Computed values

Al3RhGa2 in Immm; r2SCAN meta-GGA; volume per atom: 15.9 Å^3/atom
V3C4 in Immm; DFT (PBEsol); electronic density of states near the Fermi level (within about 0.2 eV): 0.708 states/eV per atom